Relaxed structures from a DFT study of these cases:
- an O vacancy with added H near the interface of monoclinic HfO2(001) on amorphous SiO2
- an O vacancy near the interface of monoclinic HfO2(001) on amorphous SiO2

They can include metastable forms and reference structures, such as a clean host or a free molecule. Learned potentials proposed many of the starting structures, and made any amorphous part.

A periodic cell (HHf50O177Si39, charge +1), relaxed in r2SCAN:
267
Lattice="11.4649 0 0 0.1224 11.5557 0 0 0 26.6217" pbc="T T T"
O 0.543 4.068 0.038
O 10.5 1.824 0.096
O 2.887 8.627 0.08
O 7.944 8.837 0.111
O 3.455 11.308 0.085
O 1.17 6.723 0.188
O 6.148 4.148 0.294
O 2.786 2.282 0.501
O 9.658 5.281 0.53
O 0.596 9.302 0.495
O 7.456 0.245 0.613
O 5.462 7.001 0.748
Hf 5.684 11.393 0.678
Hf 3.551 6.765 0.941
Hf 10.005 9.005 0.965
Hf 0.789 2.22 1.208
Hf 7.762 4.478 1.223
Hf 9.13 0.774 1.388
Hf 4.727 3.176 1.374
Hf 2.415 10.082 1.535
Hf 0.14 5.57 1.565
O 3.617 4.882 1.749
Hf 6.83 7.977 1.665
O 1.204 0.303 1.775
O 8.314 2.675 1.801
O 5.863 9.718 1.89
O 10.641 7.342 1.996
O 5.479 1.434 2.362
O 10.137 10.678 2.393
O 0.918 3.76 2.532
O 7.755 6.15 2.45
O 3.299 8.343 2.558
O 10.825 1.73 2.738
O 8.621 8.654 2.719
O 6.302 4.007 2.814
O 1.688 6.261 2.806
O 3.862 10.949 2.783
O 3.536 2.827 3.224
O 10.336 5.099 3.226
O 8.143 0.54 3.275
O 1.245 9.714 3.252
O 5.896 7.562 3.49
Hf 0.344 11.537 3.642
Hf 7.144 2.274 3.671
Hf 2.624 4.6 3.681
Hf 9.502 6.952 3.695
Hf 4.846 9.333 3.742
Hf 3.981 1.037 4.023
Hf 10.866 3.336 4.138
Hf 1.782 7.919 4.107
Hf 8.675 10.287 4.083
Hf 6.325 5.671 4.154
O 1.947 0.74 4.431
O 8.861 3.011 4.502
O 4.328 5.368 4.468
O 6.665 10.009 4.463
O 11.237 7.538 4.558
O 5.871 1.292 5.034
O 10.553 10.531 5.04
O 1.313 3.61 5.093
O 8.224 5.905 5.105
O 3.651 8.223 5.147
O 11.161 1.447 5.346
O 6.601 3.753 5.382
O 2.065 6.054 5.403
O 8.956 8.365 5.371
O 4.388 10.698 5.366
O 3.602 2.031 5.902
O 10.499 4.367 5.949
O 1.371 8.98 5.899
O 8.29 11.286 5.923
O 5.961 6.568 6.047
Hf 1.604 1.708 6.284
Hf 8.485 4.03 6.325
Hf 10.864 8.596 6.323
Hf 6.295 10.935 6.299
Hf 3.935 6.326 6.355
Hf 9.919 0.393 6.697
Hf 5.326 2.717 6.709
Hf 3.116 9.626 6.731
Hf 0.776 5.033 6.762
Hf 7.702 7.327 6.768
O 8.996 2.221 7.141
O 4.369 4.5 7.138
O 6.714 9.098 7.113
O 2.199 11.447 7.108
O 11.322 6.829 7.225
O 10.89 10.254 7.639
O 6.216 1.024 7.663
O 1.66 3.329 7.703
O 4.007 7.937 7.746
O 8.573 5.632 7.756
O 0.119 1.249 7.975
O 7.025 3.597 7.988
O 2.444 5.901 8.022
O 9.356 8.164 8.026
O 4.79 10.485 7.981
O 8.816 0.05 8.506
O 1.985 9.249 8.477
O 4.261 2.376 8.562
O 11.159 4.67 8.617
O 6.663 7.007 8.68
Hf 7.932 1.849 8.89
Hf 1.109 11.071 8.894
Hf 3.31 4.173 8.958
Hf 10.235 6.474 9.045
Hf 5.653 8.764 8.953
Hf 4.705 0.563 9.303
Hf 9.388 9.805 9.311
Hf 0.186 2.861 9.379
Hf 7.12 5.177 9.401
Hf 2.478 7.51 9.41
O 7.391 9.507 9.728
O 2.75 0.065 9.826
O 9.657 2.376 9.905
O 5.108 4.839 9.853
O 0.509 7.089 9.913
O 6.591 0.817 10.248
O 11.231 10.099 10.187
O 2.036 3.154 10.293
O 4.39 7.659 10.335
O 8.976 5.326 10.369
O 7.344 3.273 10.525
O 0.521 0.944 10.573
O 2.812 5.571 10.594
O 5.146 10.196 10.617
O 9.645 7.896 10.743
O 4.328 1.534 11.143
O 2.033 8.934 11.051
O 8.98 10.937 11.113
O 11.269 3.85 11.267
Hf 4.721 5.937 11.532
O 6.732 6.136 11.505
Hf 7.1 10.453 11.543
Hf 2.35 1.099 11.627
Hf 9.232 3.626 11.579
Hf 11.532 8.238 11.689
Hf 6.15 2.203 11.778
Hf 10.763 11.519 11.817
Hf 3.625 9.676 11.856
Hf 1.57 4.582 12.01
Hf 8.39 7.048 12.403
O 5.024 3.827 12.472
O 1.47 6.917 12.508
O 7.464 8.795 12.461
O 11.024 9.837 12.71
O 9.66 1.564 12.833
O 7.167 0.627 12.886
O 2.552 2.908 12.866
O 7.647 3.024 13.035
O 0.836 0.588 13.128
O 9.364 4.947 13.08
O 3.895 8.025 13.051
O 3.385 5.545 13.192
O 10.471 7.09 13.183
O 5.416 10.43 13.312
Si 4.009 3.131 13.546
Si 2.721 6.998 13.538
Si 8.254 1.645 13.647
O 0.505 4.825 13.64
O 4.721 1.581 13.67
H 5.733 9.63 13.778
Si 10.599 5.597 13.937
O 1.644 9.816 14.264
Si 4.946 0.132 14.41
O 8.05 6.93 14.372
Si 0.847 11.262 14.479
O 3.954 3.632 15.031
O 10.778 11.038 15.001
O 2.245 7.371 15.052
O 3.878 11.037 15.214
O 8.208 1.635 15.27
O 6.116 0.267 15.474
O 10.409 5.403 15.535
Si 1.572 8.762 15.532
O 8.913 9.153 15.507
O 1.468 0.383 15.773
Si 8.216 7.688 15.771
O 11.469 8.647 15.878
Si 10.314 9.798 15.963
Si 6.921 1.418 16.277
O 6.039 2.78 16.415
O 6.754 7.889 16.411
Si 2.813 11.088 16.428
Si 4.639 3.619 16.487
O 2.361 9.55 16.728
O 4.818 5.176 16.836
O 9.047 6.947 16.973
Si 10.266 5.887 17.074
O 3.554 2.913 17.439
O 10.213 10.351 17.459
O 0.168 6.606 17.56
O 3.326 0.272 17.693
O 7.229 0.823 17.739
O 4.574 7.744 17.666
Si 6.087 8.348 17.8
O 6.338 9.936 17.865
Si 4.208 6.182 17.958
O 2.628 5.997 18.098
O 10.012 4.728 18.219
Si 3.075 1.72 18.404
O 1.506 1.818 18.725
Si 7.047 11.105 18.738
Si 1.218 6.386 18.766
Si 10.082 10.605 19.042
O 6.663 7.727 19.195
O 4.956 5.72 19.31
O 10.77 0.394 19.396
O 8.488 10.704 19.375
O 1.376 7.735 19.621
O 4.013 1.795 19.698
Si 10.708 4.414 19.689
O 0.665 5.194 19.706
Si 0.375 1.511 19.852
O 10.78 9.394 19.864
O 5.946 11.403 19.876
O 10.975 2.858 19.995
Si 6.153 6.472 20.087
O 7.392 5.484 20.331
O 1.83 10.161 20.441
Si 0.752 8.94 20.474
Si 4.83 0.822 20.695
O 9.809 4.918 20.937
O 1.167 1.03 21.203
O 3.671 0.038 21.55
O 5.863 1.728 21.524
O 5.501 6.859 21.528
Si 8.339 5.038 21.566
Si 2.191 11.27 21.584
O 5.246 4.213 21.978
O 0.557 8.499 22.025
O 7.773 3.608 22.147
Si 6.27 3.021 22.379
Si 5.046 5.71 22.579
O 8.297 6.196 22.721
O 1.71 10.627 23.017
O 3.546 5.827 23.1
Si 0.752 9.336 23.396
O 6.078 2.494 23.909
O 5.997 5.811 23.885
O 10.776 9.793 23.949
Si 7.385 6.591 24.019
O 10.13 0.684 24.321
O 1.7 4.679 24.339
O 7.105 8.154 24.27
O 11.243 2.966 24.402
Si 3.212 5.163 24.549
O 8.277 10.401 24.495
O 3.546 1.41 24.576
O 1.349 8.4 24.574
O 10.696 5.479 24.748
Si 9.807 10.751 24.795
Si 4.816 2.422 24.894
O 4.126 3.872 24.928
Si 0.33 4.344 25.049
Si 11.097 1.594 25.194
O 8.133 6.01 25.344
Si 7.273 9.406 25.297
O 1.133 1.05 25.662
O 3.448 6.204 25.705
O 5.938 10.188 25.718
Si 9.687 6.197 25.778
Si 2.768 1.076 25.963
O 10.14 7.709 25.998
Si 1.387 8.206 26.173
O 5.222 1.815 26.366
O 9.976 10.755 26.416

A periodic cell (HHf50O177Si39, charge +1), relaxed in r2SCAN:
267
Lattice="11.4649 0 0 0.1224 11.5557 0 0 0 26.6217" pbc="T T T"
O 0.535 4.07 0.042
O 10.487 1.829 0.099
O 2.879 8.63 0.08
O 7.936 8.836 0.111
O 3.443 11.309 0.084
O 1.166 6.723 0.195
O 6.138 4.147 0.303
O 2.776 2.283 0.509
O 9.65 5.283 0.537
O 0.587 9.302 0.5
O 7.448 0.249 0.616
Hf 5.676 11.394 0.669
O 5.455 6.999 0.752
Hf 3.543 6.768 0.938
Hf 9.995 9.008 0.966
Hf 0.777 2.226 1.211
Hf 7.752 4.484 1.23
Hf 9.12 0.78 1.391
Hf 4.716 3.178 1.379
Hf 2.403 10.089 1.534
Hf 0.13 5.573 1.57
O 3.604 4.885 1.749
Hf 6.821 7.981 1.666
O 1.188 0.307 1.776
O 8.305 2.682 1.809
O 5.849 9.72 1.884
O 10.631 7.346 2.001
O 5.47 1.44 2.37
O 10.127 10.684 2.397
O 0.909 3.765 2.537
O 7.747 6.157 2.457
O 3.286 8.351 2.556
O 10.813 1.739 2.743
O 8.612 8.662 2.72
O 6.296 4.015 2.826
O 1.676 6.269 2.808
O 3.849 10.962 2.779
O 3.535 2.84 3.237
O 10.328 5.107 3.237
O 8.135 0.549 3.279
O 1.238 9.727 3.26
O 5.887 7.572 3.491
Hf 0.334 11.548 3.646
Hf 7.137 2.282 3.679
Hf 2.614 4.611 3.683
Hf 9.492 6.96 3.7
Hf 4.833 9.342 3.731
Hf 3.974 1.044 4.027
Hf 10.854 3.343 4.145
Hf 1.763 7.926 4.105
Hf 8.669 10.294 4.082
Hf 6.317 5.682 4.16
O 1.937 0.767 4.426
O 8.849 3.021 4.515
O 4.318 5.388 4.465
O 6.655 10.021 4.454
O 11.222 7.551 4.561
O 5.865 1.304 5.046
O 10.544 10.54 5.044
O 1.302 3.622 5.099
O 8.217 5.914 5.116
O 3.635 8.236 5.14
O 4.373 10.71 5.348
O 11.146 1.456 5.352
O 6.591 3.768 5.401
O 2.052 6.066 5.398
O 8.943 8.377 5.373
O 3.598 2.034 5.925
O 1.354 8.978 5.907
O 8.281 11.296 5.924
O 10.489 4.367 5.965
O 5.952 6.59 6.047
Hf 1.592 1.727 6.285
Hf 8.475 4.04 6.345
Hf 3.921 6.362 6.344
Hf 10.844 8.616 6.33
Hf 6.288 10.945 6.281
Hf 9.902 0.405 6.707
Hf 5.32 2.735 6.726
Hf 3.094 9.645 6.717
Hf 0.762 5.057 6.763
Hf 7.698 7.332 6.775
O 4.363 4.526 7.125
O 6.715 9.113 7.11
O 2.161 11.453 7.082
O 8.966 2.224 7.157
O 11.299 6.843 7.223
O 10.873 10.273 7.644
O 6.203 1.025 7.678
O 1.662 3.357 7.708
O 3.996 7.968 7.737
O 8.572 5.639 7.771
O 4.776 10.508 7.932
O 0.111 1.278 7.976
O 7.015 3.604 8.019
O 2.437 5.948 8.008
O 9.34 8.181 8.035
O 8.792 0.059 8.523
O 1.991 9.291 8.488
O 4.282 2.419 8.6
O 11.172 4.691 8.633
O 6.663 7.017 8.68
Hf 7.919 1.857 8.917
Hf 3.306 4.251 8.921
Hf 5.647 8.773 8.937
Hf 1.089 11.091 8.891
Hf 10.233 6.499 9.058
Hf 4.697 0.534 9.246
Hf 9.347 9.81 9.344
Hf 0.202 2.88 9.376
Hf 7.114 5.196 9.432
Hf 2.485 7.563 9.437
O 2.707 0.213 9.763
O 7.35 9.521 9.76
O 9.663 2.409 9.883
O 5.1 4.868 9.857
O 0.521 7.12 9.903
O 11.209 10.111 10.193
O 6.512 0.85 10.309
O 2.099 3.147 10.3
O 4.416 7.673 10.319
O 8.989 5.342 10.39
O 5.075 10.233 10.529
O 0.454 0.947 10.587
O 7.367 3.281 10.566
O 2.812 5.597 10.587
H 3.914 2.512 10.686
O 9.667 7.898 10.737
O 4.257 1.706 11.105
O 2.071 8.944 11.085
O 8.93 10.954 11.133
O 11.304 3.846 11.259
O 6.734 6.135 11.505
Hf 9.273 3.636 11.583
Hf 4.717 5.991 11.558
Hf 7.028 10.437 11.623
Hf 2.211 1.092 11.664
Hf 0.098 8.241 11.693
Hf 10.705 11.49 11.828
Hf 6.236 2.223 11.87
Hf 3.712 9.708 11.923
Hf 1.599 4.583 12.024
Hf 8.414 7.036 12.411
O 7.534 8.779 12.44
O 5.044 3.844 12.466
O 1.476 6.886 12.503
O 10.997 9.818 12.719
O 7.255 0.651 12.916
O 9.716 1.598 12.861
O 2.574 2.875 12.867
O 3.932 7.892 12.974
O 0.818 0.549 13.134
O 7.699 3.043 13.077
O 9.404 4.935 13.087
O 5.364 10.608 13.05
O 3.358 5.472 13.2
O 10.5 7.083 13.19
Si 4.034 3.133 13.547
Si 2.728 6.948 13.532
O 4.83 1.634 13.617
O 0.527 4.804 13.647
Si 8.321 1.662 13.695
Si 10.63 5.592 13.948
O 1.653 9.779 14.232
Si 5.031 0.097 14.271
O 8.077 6.895 14.376
Si 0.843 11.215 14.484
O 3.929 3.59 15.044
O 2.276 7.349 15.04
O 10.777 11.002 15.005
O 3.874 11.134 15.058
O 8.232 1.64 15.311
O 6.147 0.221 15.41
O 10.445 5.386 15.543
Si 1.636 8.754 15.527
O 8.964 9.095 15.53
O 1.466 0.334 15.77
Si 8.233 7.648 15.781
O 11.548 8.663 15.941
Si 10.345 9.769 15.992
Si 6.905 1.366 16.262
Si 2.898 11.101 16.338
O 6.012 2.722 16.41
O 6.777 7.842 16.424
Si 4.629 3.585 16.493
O 2.506 9.546 16.654
O 4.827 5.145 16.826
O 9.058 6.899 16.985
Si 10.286 5.856 17.086
O 3.539 2.929 17.475
O 10.224 10.35 17.474
O 3.416 0.285 17.601
O 0.183 6.581 17.574
O 7.205 0.775 17.728
O 4.585 7.703 17.671
Si 6.096 8.309 17.799
O 6.331 9.898 17.867
Si 4.223 6.142 17.959
O 2.641 5.966 18.114
O 10.038 4.693 18.228
Si 3.094 1.68 18.384
O 1.52 1.708 18.706
Si 7.041 11.065 18.737
Si 1.234 6.367 18.779
Si 10.08 10.582 19.058
O 6.674 7.696 19.198
O 4.979 5.675 19.305
O 10.757 0.37 19.44
O 8.484 10.671 19.377
O 1.393 7.723 19.625
O 4.013 1.737 19.691
Si 10.73 4.387 19.7
O 0.675 5.187 19.732
Si 0.395 1.47 19.855
O 10.783 9.366 19.868
O 5.953 11.36 19.889
O 11.027 2.836 19.988
Si 6.166 6.44 20.084
O 7.407 5.457 20.339
Si 0.758 8.921 20.479
O 1.835 10.144 20.45
Si 4.837 0.785 20.699
O 9.819 4.869 20.95
O 1.188 1.012 21.214
O 5.865 1.708 21.519
O 5.505 6.833 21.521
O 3.685 0.008 21.569
Si 8.349 5.009 21.575
Si 2.204 11.248 21.595
O 5.243 4.191 21.982
O 0.557 8.484 22.031
O 7.771 3.585 22.16
Si 6.267 2.998 22.379
Si 5.046 5.691 22.576
O 8.305 6.172 22.728
O 1.716 10.608 23.027
O 3.547 5.816 23.098
Si 0.748 9.325 23.399
O 6.066 2.474 23.91
O 5.997 5.798 23.883
Si 7.386 6.579 24.017
O 10.775 9.793 23.951
O 10.121 0.685 24.323
O 1.697 4.677 24.345
O 7.105 8.144 24.268
O 11.233 2.969 24.406
Si 3.21 5.162 24.55
O 8.274 10.395 24.493
O 3.531 1.414 24.581
O 1.336 8.387 24.58
O 10.693 5.482 24.755
Si 9.803 10.749 24.795
Si 4.806 2.419 24.897
O 4.124 3.872 24.936
Si 0.325 4.345 25.053
Si 11.085 1.597 25.197
Si 7.268 9.399 25.291
O 8.126 6.005 25.351
O 1.12 1.056 25.668
O 3.443 6.208 25.703
O 5.935 10.185 25.714
Si 9.68 6.197 25.784
Si 2.755 1.08 25.968
O 10.132 7.709 26.004
Si 1.379 8.204 26.178
O 5.21 1.814 26.37
O 9.968 10.756 26.418

A periodic cell (HHf50O177Si39, charge -1), relaxed in r2SCAN:
267
Lattice="11.4649 0 0 0.1224 11.5557 0 0 0 26.6217" pbc="T T T"
O 10.484 1.84 0.131
O 0.529 4.086 0.069
O 2.853 8.647 0.091
O 7.918 8.836 0.139
O 3.439 11.325 0.108
O 1.143 6.74 0.193
O 6.141 4.172 0.324
O 2.766 2.297 0.531
O 9.619 5.297 0.535
O 0.564 9.311 0.51
O 7.436 0.247 0.649
Hf 5.66 11.405 0.721
O 5.42 7.021 0.787
Hf 3.509 6.78 0.973
Hf 9.976 9.013 1
Hf 0.769 2.226 1.25
Hf 7.747 4.483 1.271
Hf 9.108 0.78 1.433
Hf 4.715 3.195 1.411
Hf 0.113 5.585 1.598
Hf 2.384 10.091 1.568
Hf 6.798 7.984 1.71
O 1.175 0.308 1.797
O 8.29 2.675 1.828
O 3.588 4.89 1.76
O 5.836 9.729 1.916
O 10.607 7.349 2.017
O 5.452 1.437 2.379
O 10.112 10.678 2.423
O 7.725 6.158 2.482
O 0.892 3.768 2.561
O 3.267 8.35 2.578
O 10.797 1.734 2.765
O 6.275 4.009 2.843
O 1.663 6.271 2.819
O 8.593 8.66 2.756
O 3.834 10.957 2.803
O 10.309 5.106 3.244
O 8.125 0.546 3.317
O 3.528 2.846 3.26
O 1.22 9.724 3.284
O 5.871 7.574 3.528
Hf 7.115 2.281 3.718
Hf 2.593 4.611 3.721
Hf 9.47 6.959 3.745
Hf 0.306 11.544 3.689
Hf 4.81 9.341 3.783
Hf 3.946 1.041 4.064
Hf 8.639 10.288 4.141
Hf 10.838 3.34 4.182
Hf 6.298 5.676 4.205
Hf 1.744 7.923 4.156
O 1.911 0.764 4.433
O 8.831 3.028 4.516
O 4.299 5.387 4.482
O 6.628 10.018 4.486
O 11.201 7.546 4.586
O 5.842 1.295 5.058
O 1.29 3.617 5.116
O 8.2 5.913 5.135
O 10.525 10.534 5.082
O 3.619 8.232 5.179
O 11.122 1.446 5.37
O 6.571 3.754 5.401
O 2.036 6.06 5.42
O 8.927 8.372 5.413
O 4.347 10.706 5.385
O 3.569 1.998 5.943
O 1.332 8.957 5.94
O 10.471 4.355 5.98
O 8.253 11.261 5.976
O 5.935 6.557 6.091
Hf 1.564 1.694 6.329
Hf 6.248 10.93 6.349
Hf 8.45 4.023 6.371
Hf 3.901 6.325 6.402
Hf 10.822 8.6 6.393
Hf 9.877 0.386 6.767
Hf 5.297 2.707 6.755
Hf 0.752 5.03 6.811
Hf 7.672 7.34 6.841
Hf 3.072 9.63 6.787
O 8.925 2.194 7.14
O 4.31 4.474 7.124
O 6.677 9.105 7.141
O 2.107 11.418 7.088
O 11.289 6.827 7.249
O 6.181 1.002 7.692
O 1.626 3.311 7.725
O 10.855 10.244 7.701
O 8.552 5.623 7.784
O 3.978 7.921 7.789
O 0.064 1.248 7.983
O 6.988 3.593 7.993
O 2.421 5.877 8.039
O 4.734 10.481 7.992
O 9.33 8.174 8.093
O 1.961 9.256 8.526
O 8.82 0.06 8.601
O 4.271 2.386 8.602
O 11.136 4.67 8.629
O 6.672 7.04 8.723
Hf 7.858 1.839 8.938
Hf 3.294 4.159 8.987
Hf 5.63 8.799 9.025
Hf 1.026 11.067 8.956
Hf 10.216 6.482 9.103
Hf 4.63 0.529 9.38
Hf 0.098 2.842 9.395
Hf 7.107 5.181 9.434
Hf 2.494 7.517 9.457
Hf 9.364 9.811 9.482
O 2.627 0.226 9.733
O 9.577 2.461 9.845
O 5.089 4.899 9.767
O 7.35 9.554 9.782
O 0.526 7.018 9.939
O 6.551 0.809 10.298
O 1.976 3.091 10.313
O 11.257 10.054 10.306
O 8.971 5.347 10.409
O 4.407 7.694 10.397
O 7.287 3.282 10.543
O 0.351 0.931 10.6
O 2.83 5.521 10.633
O 5.056 10.186 10.619
O 9.67 7.891 10.781
O 2.115 8.782 11.083
O 4.245 1.506 11.168
O 11.208 3.822 11.268
O 8.98 10.832 11.305
O 6.738 6.087 11.481
Hf 2.181 1.235 11.592
Hf 9.165 3.575 11.616
Hf 4.74 5.887 11.576
Hf 6.988 10.438 11.676
Hf 6.067 2.176 11.826
Hf 0.16 8.149 11.751
Hf 1.488 4.559 12.02
Hf 3.725 9.352 12.115
H 2.926 11.099 12.123
Hf 10.811 11.403 12.107
O 5.029 3.931 12.393
Hf 8.403 7.018 12.383
O 7.383 8.704 12.414
O 1.548 6.742 12.583
O 9.584 1.619 12.772
O 2.536 2.918 12.817
O 11.179 9.662 12.837
O 7.143 0.614 12.927
O 4.13 7.441 12.969
O 0.827 0.76 13.139
O 7.58 3.021 13.055
O 9.299 4.901 13.116
O 10.507 6.984 13.144
O 5.215 10.645 13.141
O 3.286 5.192 13.345
Si 3.935 3.392 13.527
O 4.872 1.849 13.589
Si 2.782 6.742 13.643
Si 8.209 1.645 13.659
O 0.44 4.709 13.664
O 2.453 9.305 13.7
Si 10.562 5.521 13.947
Si 4.862 0.297 14.214
O 8.129 6.961 14.369
O 10.541 11.348 14.697
O 3.38 0.193 14.792
Si 0.133 1.167 14.813
O 3.818 3.498 15.106
O 2.377 7.24 15.13
Si 1.931 8.848 15.153
O 8.088 1.599 15.274
O 0.347 9.008 15.441
O 9.164 9.161 15.375
O 5.877 0.288 15.47
O 10.403 5.412 15.554
Si 10.53 10.005 15.646
Si 8.344 7.793 15.72
O 1.109 0.321 15.921
Si 2.711 11.328 16.132
Si 6.775 1.394 16.237
O 2.716 9.707 16.292
O 5.998 2.813 16.428
O 6.89 8.063 16.367
Si 4.603 3.639 16.487
O 4.808 5.227 16.698
O 9.092 7.027 16.969
Si 10.28 5.943 17.068
O 10.461 10.415 17.23
O 3.341 0.42 17.412
O 0.179 6.687 17.54
O 3.588 3.085 17.601
O 4.629 7.748 17.562
O 7.119 0.834 17.711
Si 6.12 8.383 17.732
Si 4.228 6.203 17.855
O 6.241 9.972 17.898
O 2.651 6.038 18.063
O 10.021 4.787 18.219
Si 3.126 1.73 18.331
O 1.573 1.829 18.724
Si 1.242 6.423 18.726
Si 7.077 11.098 18.694
Si 10.199 10.618 18.799
O 6.677 7.728 19.133
O 8.591 10.665 19.109
O 4.993 5.709 19.196
O 10.815 0.416 19.297
O 4.096 1.619 19.6
O 1.428 7.732 19.641
Si 10.729 4.433 19.664
O 0.678 5.227 19.669
O 10.86 9.417 19.687
Si 0.411 1.518 19.799
O 11.017 2.874 19.958
Si 6.151 6.475 20.009
O 6.132 11.361 19.989
O 7.389 5.495 20.307
Si 0.77 8.968 20.418
O 1.878 10.162 20.422
Si 4.9 0.757 20.684
O 9.811 4.901 20.925
O 1.18 1.021 21.171
O 5.455 6.851 21.443
O 5.842 1.751 21.528
Si 8.337 5.056 21.541
O 3.712 0.016 21.553
Si 2.222 11.275 21.562
O 5.21 4.223 21.968
O 0.496 8.576 21.982
O 7.744 3.645 22.15
Si 6.244 3.042 22.378
Si 5.024 5.733 22.536
O 8.301 6.236 22.682
O 1.722 10.639 22.998
O 3.538 5.856 23.105
Si 0.733 9.371 23.376
O 5.998 5.855 23.825
O 6.055 2.519 23.912
Si 7.39 6.623 23.985
O 10.769 9.844 23.952
O 7.1 8.18 24.273
O 10.101 0.717 24.36
O 11.24 2.986 24.436
O 1.701 4.697 24.366
O 8.266 10.415 24.526
O 3.525 1.444 24.605
Si 3.214 5.197 24.562
O 1.314 8.429 24.568
O 10.7 5.5 24.771
Si 9.794 10.773 24.825
Si 4.804 2.449 24.916
O 4.13 3.908 24.938
Si 0.331 4.365 25.082
Si 11.082 1.616 25.231
O 8.132 6.022 25.299
Si 7.256 9.418 25.325
O 1.117 1.06 25.682
O 3.438 6.241 25.716
O 5.923 10.203 25.743
Si 9.668 6.214 25.785
Si 2.752 1.095 25.993
O 10.113 7.728 26.011
Si 1.356 8.225 26.175
O 5.21 1.842 26.385
O 9.96 10.765 26.443
